Computed values

optB88-vdW gives ScAl2Si (space group I-4m2) (remark: doubtful: it includes the strain energy of another functional's geometry) a heat of formation of -0.38 eV per atom. HSE06 gives the (001) face of KInS (space group Cmcm, No. 63) (film thickness 15.0 Å) a theoretical Eg^dir of 1.174 eV. HSE06+D3(BJ) gives Ge_Nb in 1T-niobium(IV) sulfide (substitution level 1/9) a D(E) averaged from about 0.4 eV below to about 0.4 eV above EF of 0.335 states/eV per atom. r2SCAN predicts that YScSe₂O₆F₂ (space group Pm, No. 6) has a ΔH_mix relative to YSeO₃F (P21/m) and ScSeO₃F (P21/m) of 21.82 meV/atom. MEAM (force field) predicts that the (112̄0) face of PdNi₃ (space group R3̄m, No. 166) (film thickness 3.9 Å) has a surface energy σ of 1.76 J m-2. r2SCAN gives Mg_Ag in YPtAg₂ (space group I4/mmm, No. 139) (substitution level 1/18) a D(E) averaged from about 0.4 eV below to about 0.4 eV above EF of 0.298 states/eV per atom. LDA predicts that LiScAuAl (space group F-43m) has a theoretical VBM–CBM gap of 0.43 eV. HSE06 gives the (100) surface of LaPtGa2Al (space group Imm2) (4.3 Å film) an E_vac − EF of 3.95 eV. HSE12 predicts that the (010) face of ScZrGa₄ (space group Imm2, No. 44) (film thickness 6.6 Å) has a theoretical VBM–CBM gap of 0.00 eV. MGGAC gives the (010) face of Pd₈AuIn₂ (space group Immm, No. 71) (film thickness 10.6 Å) an E_vac − EF of 4.91 eV. PBEsol predicts that Ca2ZnNSb (space group P21/m) has a heat of formation of -0.82 eV per atom. PBEsol predicts that Ti₃GaO (space group Cmcm, No. 63) has a heat of formation of -1.44 eV per atom.